First-principles data

Y3Pd3Al2 [P63/mcm] / r2SCAN / plasma frequency: 3.19 eV / rms Fermi velocity: 3.62 ×10⁵ m/s / resistivity times mean free path: 19.9 ×10⁻¹⁶ Ω m² / lowest plasma frequency: 2.44 eV / highest plasma frequency: 4.31 eV / resistivity times mean free path along best axis: 12.1 ×10⁻¹⁶ Ω m²
Ce6PaS12 [R-3] / r2SCAN+rVV10 / sizes of spin moments (with spin-orbit coupling, Ce): 0.83 μB / net spin moment (with spin-orbit coupling): 4.93 μB per formula unit
Ba3BiI3 [Pm-3m] / HSE06 / theoretical band gap: 1.30 eV
La4YTe7 [Cm] / r2SCAN+rVV10 / states at Fermi level with spin-orbit coupling: 0.17 per eV per atom